Computed values

With HSE06 (partly with r2SCAN force constants) + T-matrix and Boltzmann transport, we obtain for the point defect Cu_Ge in diamond-cubic Ge (space group Fd-3m) (defects of charge -3, ignoring scattering from mobile carriers) (remark: the same calculation in r2SCAN missed its lab check on dopants that give free carriers; from a small supercell, whose images affect the defect strongly) a defect concentration for a 10% reduction in lattice thermal conductivity at room temperature of 1.1e+19 cm^-3 and a defect concentration for a 50% reduction in lattice thermal conductivity at room temperature of 2e+20 cm^-3.

Calculations on the gas-phase reaction LaCp2(OEt) → LaCp2 + OEt with a collision-limit estimate on r2SCAN-D4//PBE0-D3(BJ) (remark: not checked against measurements) yield an upper-bound log10 k(p→∞) at 200 °C, with k in s⁻¹ of -31.0, an upper-bound log10 k(p→∞) at 300 °C, with k in s⁻¹ of -22.4 and an upper-bound log10 k(p→∞) at 400 °C, with k in s⁻¹ of -16.3.

With r2SCAN + T-matrix and Boltzmann transport, we obtain for the point defect C_Mg in MgO (space group Fm-3m) (C relaxes away from the ideal site, net defect charge +2, phonon scattering by carriers not included) (remark: this method missed its lab check on dopants that give free carriers; the defect's scattering is probably a little low) a κ_L at room temperature with 1 × 10¹⁷ defects/cm³ of 53.7 W/(m K), a κ_L at room temperature with 1 × 10¹⁸ defects/cm³ of 53.4 W/(m K), a κ_L at room temperature with 1 × 10¹⁹ defects/cm³ of 50.6 W/(m K), a phonon thermal conductivity at room temperature and a defect density of 1 × 10²⁰ cm⁻³ of 35.9 W/(m K) and a phononic thermal conductivity at room temperature with 1 × 10²¹ defects per cubic centimetre of 15.7 W/(m K).

With transition-state theory with Eckart tunneling on ωB97M-V//ωB97X-D3(BJ), we obtain for the gas-phase reaction Ru(chd)(CO)2 + Si(OH)(NH2)3 → RuH(OSi(NH2)3)(chd)(CO)2 (second reactant: a molecular model of a silanol on nitride; surface modeled: silicon nitride; chd: 1,3-cyclohexadiene) (remark: not checked against measurements; part of the path wasn't followed, so the barrier may be higher) a log10 k at 100 °C (high-pressure limit, k in cm³ molecule⁻¹ s⁻¹) of -26.9, a log10 k at 200 °C (high-pressure limit, k in cm³ molecule⁻¹ s⁻¹) of -24.7, a log10 k at 300 °C (high-pressure limit, k in cm³ molecule⁻¹ s⁻¹) of -23.3 and a log10 k at 400 °C (high-pressure limit, k in cm³ molecule⁻¹ s⁻¹) of -22.2.

With r2SCAN+rVV10, we obtain for layered hexagonal Al0.67Sc0.33N alloyed with B (8.33% of the cation sublattice), flat layers imposed (lattice-matched in plane to wurtzite (0001), biaxially strained by +1%, one SQS supercell (Al28Sc16B4N48)) a mean q_B(Al) of 2.51 e, a mean q_B(Sc) of 1.87 e, a mean q_B(B) of 2.25 e and a mean q_B(N) of -2.27 e.

Calculations on an O atom (bonded to 1 In and 2 Ga at 1.91 to 2.13 Å) in In-Ga-Zn oxide (amorphous, 2:3:1 metal atomic ratio) (defect-free, melt-quenched sample 1) with r2SCAN with semicore states (remark: such values missed their lab check; a learned potential made the glass) yield a ¹⁷O quadrupole coupling constant (C_Q) of 5.42 MHz.

Calculations on gaseous RuO(OH) (name: hydroxooxoruthenium) with ωB97M-V//ωB97X-D3(BJ) (remark: a ground state's spin is unsure) yield a Ru 4d contribution to the orbital from which the electron is removed in vertical ionisation of 38 %, a Ru 5s contribution to the orbital from which the electron is removed in vertical ionisation of 37 %, an O 2p contribution to the orbital from which the electron is removed in vertical ionisation of 20 %, a share of the vertical-ionization hole orbital not accounted for by the isolated atoms' occupied shells of 5 % and a r_rms (ionized orbital, vertical ionization) of 1.5 Å.

Calculations on the fragmentation of adsorbed SiH4 into adsorbed SiH3 and one hydrogen adatom on the Si-terminated (111) face of C54 TiSi2 precovered with bromine at an areal density of 8.8 atoms/nm² (supercell area of 1.36 nm²) with rev-vdW-DF2 (remark: this method missed its lab check on clean surfaces' barriers; the layer has a lower arrangement that the search missed; the barrier may be too high, as the path starts above the reactants' lowest state; the surface itself rearranges; counts from the reactant's rearranged layer; the top may be too high, as its layer is in a higher form than the reactant's; the search may have missed a lower arrangement of the layer; may include a further rebuilding of the surface; the layer is metastable) yield a transition-state energy relative to the gas-phase reactant of 1.00 eV.

With PBE0-D3(BJ)//ωB97X-D3(BJ), we obtain for the gas-phase dissociative ionization e⁻ + MgCl(NCO) → MgCl⁺ + NCO + 2 e⁻ (remark: not checked against measurements) a thermochemical threshold E_th(0 K) of 12.39 eV.

With HSE06 on r2SCAN geometries, we obtain for an O atom (neighbours Ga at 2.06 Å (which has 4 O), In at 2.12 Å (6 O), In at 2.27 Å (5 O), In at 2.29 Å (7 O); 3.04 Å from the defect) at an O vacancy (charge +1; the missing O was bonded to 1 In and 2 Ga; nearest metals Ga at 1.7 Å, Ga at 1.8 Å, In at 2.5 Å, In at 3.5 Å and In at 3.8 Å) in amorphous In-Ga oxide (In:Ga = 1:1) (remark: not checked against measurements; a learned potential made the glass; this form is never the stable one in HSE06) an oxygen-17 isotropic hyperfine coupling (HFC) of -44.0 MHz, a ¹⁷O hyperfine principal value (smallest in magnitude) of -34.0 MHz, an intermediate-magnitude principal value of the ¹⁷O hyperfine tensor of -34.1 MHz and a ¹⁷O HFC tensor principal value of greatest magnitude of -64.0 MHz.

With PBEsol on r2SCAN geometries, we obtain for cobalt diffusing by the vacancy mechanism in MoC (space group P-6m2) (occupying the Mo lattice site, associated with a missing Mo atom) (remark: not checked against measurements; activation energies built on it missed their lab check) an in-plane migration barrier, (001) plane of 2.93 eV, an upper bound on the 3D migration barrier of 3.40 eV and an energy of the highest solute–vacancy exchange transition state above the lowest-energy solute–vacancy pair of 2.42 eV.

With PBE0-D3(BJ), we obtain for the gas-phase reaction SnF2Cl2 → SnF2Cl + Cl a ΔH_diss(298 K) of the bond of 343.8 kJ/mol and a reaction entropy at 298 K and 1 bar of 142 J/(mol K).

Calculations on a 4-atom Cu cluster on monolayer MoTe2 (lowest flat-lying form) with r2SCAN+rVV10 yield a min. d(Cu–Cu), intracluster of 2.27 Å, a distance to the nearest surface Te atom of 2.50 Å, a Bader charge transfer from the cluster to the support (positive when the cluster loses electrons) of 0.10 e, a Σm_Hirshfeld over the cluster atoms (spin only) of 0.0 μB and a cluster/support interaction energy with the isolated cluster kept at its adsorbed geometry (positive for attraction) of 2.70 eV.

Calculations on an In atom (neighbours O at 2.00, 2.13 and 2.15 Å; H at 1.73 Å; nearest metal Zn at 3.29 Å; 1.73 Å from the defect) at an O vacancy holding one H (charge -1; as H on metal; the missing O was bonded to 3 In and 1 Zn; nearest metals Zn at 1.5 Å, Zn at 1.7 Å, Zn at 1.8 Å, Zn at 2.4 Å and Zn at 3.2 Å) in amorphous InGaZnO4 with DFT-r2SCAN (remark: such values missed their lab check, which had only other elements; a learned potential made the glass; metals trap two of the electrons, and in HSE06 such forms are almost never as stable as charge +1; includes a lasting rearrangement of the glass) yield a ¹¹⁵In NMR quadrupolar coupling parameter C_Q of -414 MHz and an electric-field-gradient (EFG) asymmetry η of 0.25.

With scalar-relativistic MP2, we obtain for the V–Pb pair (neutral atoms, isolated) (lowest state identified, atoms colliding head-on, vs. initial relative kinetic energy) (remark: not checked against measurements; lacks spin-orbit coupling, which matters here) a r_min at 1 eV of 2.015 Å, a r_min at 3 eV of 1.900 Å, a r_min at 30 eV of 1.458 Å and a r_min at 100 eV of 1.157 Å.

With r2SCAN+rVV10, we obtain for RuCpEt(CO)2 adsorbed on β-Si3N4(0001) with 6.0 NH2 and 6.0 NH per nm² (coverage 0.67 per nm², intact) a nearest nonbonded approach of adsorbate C to surface H of 2.44 Å, a largest C-C bond length change upon adsorption of 0.020 Å and a maximum change in Ru–C bond length upon adsorption of -0.010 Å.